{"formula": "α-quartz SiO2", "sg": "P3221", "case": "S on O's site next to a vacancy of O, charge +1, spin 1/2, about C1 symmetry", "xc": "DD-PBE0 on HSE06 geometries", "remark": "this charge is never the stable one", "total oxygen spin population [electrons]": 0.20, "total sulfur spin population [electrons]": 0.10, "total silicon spin population [electrons]": 0.70}
{"formula": "monoclinic ZrO2", "sg": "P21/c", "case": "Rh on Zr's site, charge +1, spin 1, about C1 symmetry", "xc": "r2SCAN on HSE06 geometries", "total oxygen spin population [electrons]": 0.92, "total rhodium spin population [electrons]": 1.08, "total zirconium spin population [electrons]": 0.00}
{"formula": "rutile SnO2", "sg": "P42/mnm", "case": "vanadium replacing Sn, charge 0, spin 1/2, about D2h symmetry", "xc": "hybrid DFT (HSE06)", "total oxygen spin population [electrons]": -0.03, "total tin spin population [electrons]": 0.03, "total vanadium spin population [electrons]": 1.01}
{"formula": "cubic Y2O3", "case": "(Si_Y–Si_Y) defect complex, charge +1, spin 1/2, on the Y site with 6 O at a mean 2.28 Å and the Y site with 6 O at a mean 2.28 Å, about C1 symmetry", "xc": "r2SCAN on HSE06 geometries", "remark": "this charge is never the stable one", "total oxygen spin population [electrons]": 0.36, "total silicon spin population [electrons]": 0.01, "total yttrium spin population [electrons]": 0.63}
{"formula": "anatase (TiO2)", "case": "vanadium replacing Ti, charge +2, spin 1/2, about C1 symmetry", "xc": "DD-PBE0 on HSE06 geometries", "remark": "a lower, rearranged state exists", "total oxygen spin population [electrons]": 1.07, "total titanium spin population [electrons]": -0.04, "total vanadium spin population [electrons]": -0.03}
{"formula": "ZrSiO4", "sg": "I41/amd", "case": "(P_Si–Va_O) defect complex, charge 0, spin 1/2, about Cs symmetry", "xc": "DD-PBE0 on HSE06 geometries", "total oxygen spin population [electrons]": 0.22, "total phosphorus spin population [electrons]": 0.10, "total silicon spin population [electrons]": 0.01, "total zirconium spin population [electrons]": 0.66}